{"formula": "amorphous gallium zinc oxide with an atomic Ga:Zn ratio of 2:1", "case": "Ga atom (bonded to 5 O; to 4 O without the defect; 3.75 Å from the defect) at an O vacancy (charge +2; the missing O was bonded to 2 Ga and 1 Zn; nearest metals Ga at 1.9 Å, Ga at 2.0 Å, Zn at 2.0 Å, Zn at 3.2 Å and Ga at 3.3 Å)", "xc": "r²SCAN", "remark": "such values missed their lab check; a learned potential made the glass; includes a lasting rearrangement of the glass; the sign means little, as η is near 1", "quadrupole coupling C_Q of ⁷¹Ga [MHz]": -13.5, "field-gradient asymmetry η": 1}
{"formula": "single Sb atom adsorbed at a close-packed step of Au(100)", "xc": "RPBE", "remark": "the same calculation in r2SCAN+rVV10 missed its lab check on barriers", "hopping barrier on the upper terrace [eV]": 0.832, "hopping barrier along the step's foot [eV]": 0.392, "barrier for descending the step by a hop, from its upper edge [eV]": 1.014, "Ehrlich-Schwoebel barrier by a hop (descent saddle less terrace saddle) [eV]": 0.108, "barrier for descending the step by exchange, from its upper edge [eV]": 0.817, "Ehrlich-Schwoebel barrier by exchange (descent saddle less terrace saddle) [eV]": -0.088}
{"formula": "calcium fluoride (CaF₂)", "sg": "Fm-3m", "case": "point defect Ir_Ca", "xc": "HSE06", "remark": "this charge state isn't settled", "distance from the Ir atom to its nearest neighbour, Ca (charge -5) [Å]": 2.55, "displacement of the Ir atom from the lattice site (charge -5) [Å]": 1.32}
{"formula": "GaF₃ (bulk)", "sg": "R-3c", "case": "etch reaction GaF3(s) + N2H4(g) → GaF3(N2H4)(g)", "xc": "r²SCAN+rVV10", "overall reaction energy per atom removed [eV]": 1.13}